Formula; Space group; System; Method; Remark; Result
bond scission of adsorbed MoO(CH3)Cl that gives MoO(CH3)* and Cl* on molybdenum (110); -; -; rev-vdW-DF2; -; "Mo-Cl distance in the transition state (breaking bond) 2.69 Å; magnitude of the transition state's imaginary frequency (rigid slab) 65 cm-1; net Bader charge on the adsorbate in the transition state -1.34 e; zero-point correction to the forward barrier 0.00 eV"
NbP (niobium phosphide); I4_1md; free-standing wire, 1.25 nm across and running along [110],, modeled as a periodic Nb18P18 cell of 36 atoms; PBEsol + non-self-consistent spin-orbit coupling on rescaled r2SCAN geometries; "partly reconstructed from the ideal cut; functionals differ widely on its moments; its moments gain little, and may vanish with more k-points"; density of states at the Fermi level 0.473 states/(eV atom)
Ru; Fm-3m; (111) facet, outermost Ru atom of a relaxed 1×1 slab, thickness 15.3 Å, interlayer spacing 2.19 Å at the cleavage plane; DFT-r2SCAN; -; "outward displacement from the bulk site -0.08 Å; lateral displacement from the bulk site 0.00 Å; Bader charge -0.06 e; shortest Ru-Ru distance 2.591 Å"
reaction Ti(CH3CH(CH2)CH3)(N(CH3)2)2Cl* → Ti(N(CH3)2)2Cl* + CH3CH(CH2)CH3* on Al-terminated Al3Ti(110); -; -; optB88-vdW//rev-vdW-DF2; this method puts whole depositions too far uphill; reaction energy (each species adsorbed separately) -0.44 eV
gaseous CoF2Cl; -; name: chlorodifluorocobalt; binary-encounter-Bethe (BEB) theory on Hartree-Fock orbitals with an ωB97M-V threshold; "not checked against measurements; Hartree-Fock's electronic state may differ from DFT's"; "peak total electron-impact ionization cross section 7.06 Å²; electron energy at the peak of the ionization cross section 100 eV"
t-HfO2 (101) slab in vacuum (P42/nmc, 6 cation layers); -; indexed on a 3.6 × 3.6 × 5.2 Å cell, bare, doped with 1 N for O and 1 F for O per 45 Å² cell, dopants in the second cation layer; LDA on r2SCAN+rVV10 geometries; "the same calculation in r2SCAN+rVV10 missed its lab check; includes the doped film's leaving its phase; the doped film is only metastable with the dopants in the middle"; segregation energy from the film's middle (negative if favorable) -0.831 eV per N
amorphous InGaZnO4 (cooled at 3 K/ps); -; "O atom (bonded to 1 In, 1 Ga and 1 Zn; 2.83 Å from the defect) at an O vacancy (charge +2; the missing O was bonded to 3 In; nearest metals In at 2.2 Å, In at 2.3 Å, In at 2.4 Å, Zn at 2.8 Å and Ga at 3.4 Å)"; LAK on r2SCAN geometries; "such values missed their lab check; a learned potential made the glass; includes a lasting rearrangement of the glass"; quadrupole coupling C_Q of ¹⁷O 5.67 MHz
free-standing (001) slab of polar orthorhombic (Pca21) ZrO2 with 6 cation layers; -; polar axis [001], 1 H2O added to each side of the 27 Å² surface cell, positive and negative refer to the as-cut polarization; r2SCAN+rVV10; "not checked against measurements; the film left that phase as it relaxed, and what it became depends on the search"; "spacing between cation layers 1 and 2 (counted from the polarization's positive face) 2.602 Å; spacing between cation layers 2 and 3 (counted from the polarization's positive face) 2.650 Å; spacing between cation layers 3 and 4 (counted from the polarization's positive face) 2.646 Å; spacing between cation layers 4 and 5 (counted from the polarization's positive face) 2.645 Å; spacing between cation layers 5 and 6 (counted from the polarization's positive face) 2.614 Å"
non-crystalline In–Ga–Zn oxide with [In]:[Ga]:[Zn] = 3:1:2; -; "O atom (bonded to 2 In and 2 Zn; 3.82 Å from the defect) at interstitial H (charge +1; as a hydroxyl; nearest metals Zn at 2.3 Å, Zn at 2.4 Å, In at 2.6 Å, In at 2.6 Å and In at 2.8 Å)"; LAK on r2SCAN geometries; "such values missed their lab check; a learned potential made the glass"; quadrupole coupling C_Q of ¹⁷O -1.15 MHz
Σ3 (110) twist grain boundary in bcc V; -; -; LDA + Landauer transport; "the same calculation in r2SCAN missed its lab check; its magnetic state is unsure; may not be converged"; "specific resistance of one spin channel alone (spin up) 0.847 fΩ m²; specific resistance of one spin channel alone (spin down) 0.847 fΩ m²"
gas-phase ionizing electron–Cu(O2CH)2 collision yielding Cu(O2CH) + O2CH⁺ + 2e (fragment ion rearranged); -; -; r2SCAN-D4//ωB97X-D3(BJ); not checked against measurements; thermochemical threshold energy at 0 K 11.59 eV
AlAs; F-43m; Si on Al's site at the intrinsic stacking fault on (111), charge +1; PBEsol on r2SCAN geometries; not checked against measurements; "segregation energy (on the site nearest the fault plane, negative if bound, from the side of the polar fault on which the guest's energy is lower) 0.037 eV; segregation energy (on the lowest site near the fault, negative if bound, from the side of the polar fault on which the guest's energy is lower) 0.006 eV"